Calculated properties

Calculations on Ni2RuU (P4/mmm, tetragonal) with r2SCAN yield a DOS at the Fermi level of 0.42 per eV per atom.
With r2SCAN, we obtain for Hf2MnCu (P4/mmm) a DOS at the Fermi level of 0.71 per eV per atom.